Zr2Mo2Si (P-1); r2SCAN; E_f -0.47 eV per atom
V3Mn3C (Fd-3m); PBEsol; E_f -0.28 eV per atom